1. Mn2Rh6B in Fm-3m, (111) surface, 13.4 Å film: r²SCAN net magnetic moment μ 1.06 μ_B/atom
2. Sr2CuP2O8 in C2/m, monoclinic, point defect V(O)^× (site 1 of 3), 26-atom supercell: r²SCAN (remark: not the ground state) mean outward relaxation of the nearest neighbours around the defect -0.133 Å, largest atomic shift in the host crystal 0.133 Å